Simulation summary

[DFT-r2SCAN] ZnHfO₃ (space group Pca2₁, orthorhombic): E_f = -2.91 eV/atom
[r²SCAN+rVV10] NiTiTe₄ (space group P2₁/m, monoclinic): E_f = -0.49 eV/atom
[DFT-r2SCAN] ScTa₆Ge (space group P1̄, triclinic): E_f = -0.19 eV/atom
[r²SCAN+U+rVV10] (H₃O)Fe₂O(AsF₆)₄F (space group Pmc2₁, orthorhombic): E_f = -2.17 eV/atom
[DFT-r2SCAN] Nb₂MoZn₆ (space group P3̄m1, trigonal): E_f = -0.17 eV/atom
[DFT-HSE06] Li2NbN2F (space group P-3m1): E_f = -1.66 eV/atom
[DFT-r2SCAN] LaHf4Mo2 (space group Pm): E_f = 0.00 eV/atom
[DFT-r2SCAN] ZnW₂O₅ (space group P3m1, trigonal): E_f = -1.94 eV/atom
[r²SCAN+rVV10] LaMg₂MnGaP₄ (space group Cm, monoclinic): E_f = -0.82 eV/atom
[DFT-r2SCAN] Ga₂B₃ (space group P1̄, triclinic): E_f = 0.07 eV/atom
[DFT-r2SCAN] VCo₃Be₂ (space group P3̄m1, trigonal): E_f = -0.23 eV/atom
[r²SCAN+rVV10] Au5Ge2As3 (space group P1): E_f = 0.06 eV/atom
[DFT-r2SCAN] Zr₂WCrB₂N₂ (space group Amm2, orthorhombic): E_f = -1.16 eV/atom
[r²SCAN+U] Cu2FeRh3O7 (space group R3m): E_f = -1.04 eV/atom
[r²SCAN+rVV10] LaBiO₂ (space group P1̄, triclinic): E_f = -2.59 eV/atom
[DFT-r2SCAN] Sr₃RuO₅ (space group C2/c, monoclinic): E_f = -2.47 eV/atom
[r²SCAN+U] Sr₂YCoO₅ (space group Pbcm, orthorhombic): E_f = -2.79 eV/atom
[DFT-r2SCAN] BaInAlSi (space group Pmn2₁, orthorhombic): E_f = -0.43 eV/atom
[DFT-r2SCAN] CuTi₂SbO₆ (space group P31m, trigonal): E_f = -2.38 eV/atom
[DFT-r2SCAN] Y2O3 (space group P63cm): E_f = -3.77 eV/atom [experiment: Y2O3 (C): formation enthalpy = -1905.3 kJ/mol (298 K)]
[r²SCAN+U] CoFe₃In₄O₁₂ (space group P2₁/m, monoclinic): E_f = -1.73 eV/atom
[r²SCAN+rVV10] SbAsS₃ (space group P2₁/c, monoclinic): E_f = -0.22 eV/atom
[r²SCAN+rVV10] Mn2HfSe4 (space group Cmmm): E_f = -1.16 eV/atom
[DFT-r2SCAN] InWN₃ (space group Cmme, orthorhombic): E_f = -0.18 eV/atom